Ti2MnAu2CoAl2 (space group No. 115) was studied in DFT (LDA), where its net magnetic moment equals 0.00 μB per atom.

Within r2SCAN-L, indium(II) telluride (space group No. 225) (uniaxial [111] strain of +1.2%) is found to have a density of states within about 0.2 eV of the Fermi level of 0.529 states/eV per atom, a mean Fermi velocity of 8.523 10⁵ m/s, an energy relative to the unstrained cell of 0.248 meV/atom and a uniaxial stress, positive in tension of 0.486 GPa.

UPt2Sn (space group No. 194) (+0.8% (0001) biaxial strain) was studied in PET-OMat-S (machine-learned potential) (remark: doubtful: it relaxed to a cell whose proportions differ from the given one's by over 8%), where its energy relative to the unstrained cell equals 1.022 meV/atom and its mean in-plane stress, positive in tension equals 0.892 GPa.

C4H6N2S2Sn (space group No. 59) (under 2 GPa pressure) was studied in revM11, where its calculated band gap equals 10.29 eV.